Simulation summary

[HSE06] BaHOBr in Pnma, No. 62, I_{Br} center, 1 in 8: unit-cell parameter a = 7.663 angstrom, unit-cell parameter b = 4.401 angstrom, c = 10.85 angstrom, ⟨dNN⟩ (dopant site, 2-fold coordination) = 2.929 angstrom, relative change in mean atomic volume = 1.980 %
[r2SCAN] Cu3LaP2 in C2/m, No. 12: cell volume per atom = 16.4 Å³ per atom
[PBEsol] Al3CuAg3(110) slab in I4mm, No. 107, 4.2 Å film (remark: doubtful): electronic DOS in a window of about ±0.2 eV centered on the Fermi energy = 0.302 states/eV per atom
[PBEsol] NbPbO3 in Pm-3m, No. 221, neutral Vac_{O} center, 40-atom cell, from the pure elements: defect formation energy = 4.45 eV